Simulation summary

[r²SCAN+rVV10] Si(100)-(2×1):Cl with one Cl on each dimer atom, etch step Cl2(g) → Cl (held as an anion, near the surface but with no covalent bond to it) + Cl (on the site's own Si and its neighbour Si), with the surface's Si-Si parted (the first reaction of Cl2 near the Si-Si back bond of (*Si)2(*SiCl)SiCl), 1.18 nm² cell: difference in zero-point energy between the transition state and the adsorbed state (TS minus adsorbed) = -0.01 eV, zero-point energy correction to the transition-state energy, relative to the separated reactants = 0.00 eV, ZPE correction to E_ads before reaction = 0.01 eV, reaction ZPE change, ΔZPE_rxn (product minus separated reactants) = 0.03 eV
[r²SCAN+rVV10] clean Si(001)-2×1 having a lone phosphorus atom in the subsurface position just under the site, reaction SiH3CH3(g) → SiH2CH3* + H* (dissociative adsorption) at the two atoms of one dimer (bare Si and bare Si), 2.36 nm² cell: ZPE shift of the forward reaction barrier, from the adsorbed state = -0.01 eV, zero-point energy correction to the transition-state energy relative to the separated reactants = 0.01 eV, ZPE(adsorbed state before reaction) − ZPE(separated reactants) = 0.03 eV, difference in zero-point energy between the product and the separated reactants (product minus reactants) = 0.05 eV
[r²SCAN+rVV10] bare α-Al2O3(0001), etch step *AlCl + HCl(g) → *AlCl-Cl + H (on 1 O) (HCl splitting its H-Cl bond; once the site has reacted with 1 HCl), 1.37 nm² cell: difference in zero-point energy between the transition state and the adsorbed state (TS minus adsorbed) = -0.01 eV, zero-point energy correction to the transition-state energy, relative to the separated reactants = 0.03 eV, ZPE correction to E_ads before reaction = 0.04 eV, reaction ZPE change, ΔZPE_rxn (product minus separated reactants) = 0.11 eV
[r²SCAN+rVV10] unpassivated monoclinic ZrO2(-111) surface, reaction HfCl3* → HfCl2* + Cl* (further dissociation; following HfCl4 → HfCl3* + Cl*; the grafted Hf is bonded to two O of the surface), 1.33 nm² cell: ZPVE correction to the activation barrier = -0.01 eV, zero-point vibrational energy (ZPVE) correction to the reaction energy = 0.00 eV